Q: What does PBE0-D3(BJ)/SMD//B3LYP-D4 give for Si–C bond scission in Si(OH)2F–CH3 (low-k SiCOH cluster model) by HF together with H3O⁺ in water (3 additional explicit water molecules, 1 M preassociated etchant, associative pathway) (remark: this method missed its lab check; the change with temperature is unreliable)?
A: The decadic logarithm of the Eyring–Polanyi rate per bond in s⁻¹ at 80 °C with the pre-formed etchant complex at 1 mol dm⁻³ is -10.9.

Task: estimate the DLPNO-CCSD(T)/CBS//B3LYP-D4 plus ωB97M-V/SMD solvation result for aqueous-phase Si–N bond breaking by HF in silicon nitride modeled by the Si(OH)3-NH2 cluster (1 explicit waters beyond the reactants, c(etchant) = 1 mol/L, associative) (remark: this method missed its lab check; the change with temperature is unreliable; another of the molecules may react from a side branch more easily; ωB97M-V's Si-N barriers are far below those from measured etch rates).
Answer: log10 of the Eyring rate constant per bond (s⁻¹) at 80 °C and 1 M etchant 5.6

Task: estimate the ωB97M-V/C-PCM//B3LYP-D4 result for the aqueous cleavage of the Si-O bond of Si(CH3)3-OSi(OH)3 (a cluster model of a silylated oxide or low-k film) by H3PO4 with H3O⁺ (3 more waters included explicitly, 1 mol dm⁻³ etchant with its components already associated, proceeds directly with no adduct) (remark: this method missed its lab check; the change with temperature is unreliable).
Answer: decadic logarithm of the Eyring–Polanyi rate per bond in s⁻¹ at 80 °C with the pre-formed etchant complex at 1 mol dm⁻³ -5.0 and decadic logarithm of the Eyring–Polanyi rate per bond in s⁻¹ at 160 °C with the pre-formed etchant complex at 1 mol dm⁻³ -3.6

Task: estimate the r2SCAN-D4/SMD//B3LYP-D4 result for aq. H2O2 oxidation of Al(OH)2(H2O)-PH2 (Al-P bond, AlP cluster model) (stepwise oxidation mechanism, 3 additional explicit waters, etchant concentration 1 mol/L) (remark: this method missed its lab check; the change with temperature is unreliable; B3LYP-D4 and ωB97M-V disagree, so the saddle may be misplaced; the metal has fewer neighbors than in many solids, so may react far more easily than its film; the metal may hold too few waters; ωB97M-V's barriers on metals are below measured ones).
Answer: log10 of the Eyring rate constant per bond (s⁻¹) at 80 °C and 1 M etchant 7.7

Task: estimate the ωB97M-V/C-PCM//B3LYP-D4 result for aqueous-phase Si–O bond scission in the SiO2 cluster model Si(OH)F2-OSiH3 by HF in the presence of H3PO4 (3 additional explicit water molecules, 1 M preassociated etchant, associative pathway) (remark: this method missed its lab check; the change with temperature is unreliable).
Answer: decadic logarithm of the Eyring–Polanyi rate per bond in s⁻¹ at 80 °C with the pre-formed etchant complex at 1 mol dm⁻³ 2.7 and decadic logarithm of the Eyring–Polanyi rate per bond in s⁻¹ at 160 °C with the pre-formed etchant complex at 1 mol dm⁻³ 2.6

Task: estimate the ωB97M-V/C-PCM//B3LYP-D4 result for the cleavage of the Ge–Ge bond in the Ge cluster model Ge(GeH3)(OH)2-GeH3 by aqueous HF2⁻ (with 6 extra explicit water molecules and 1 M etchant, via an associative route) (remark: this method missed its lab check; the change with temperature is unreliable; ωB97M-V's barriers for Ge and SiGe are far above those from measured etch rates).
Answer: log10 of the Eyring rate constant per bond (s⁻¹) at 80 °C and 1 M etchant -6.7

Task: estimate the PBE0-D3(BJ)/SMD//B3LYP-D4 result for the Si-Br cleavage reaction between the HF2⁻ anion and halogen-etched silicon in aqueous media (cluster model: SiH2(SiH3)-Br) (with 3 extra explicit water molecules and 1 M etchant, via an associative route) (remark: this method missed its lab check; the change with temperature is unreliable; rough, as its top isn't a saddle).
Answer: log10 of the Eyring rate constant per bond (s⁻¹) at 80 °C and 1 M etchant 7.1

Task: estimate the PBE0-D3(BJ)/SMD//B3LYP-D4 result for the aqueous oxidation of the Si-H bond of Si(SiH3)2F-H (a cluster model of silicon) by H2O2 with HCl (3 further explicit waters, etchant at 1 mol/L, its parts already together, multistep oxidation) (remark: this method missed its lab check; the change with temperature is unreliable).
Answer: decadic logarithm of the Eyring–Polanyi rate per bond in s⁻¹ at 80 °C with the pre-formed etchant complex at 1 mol dm⁻³ -4.0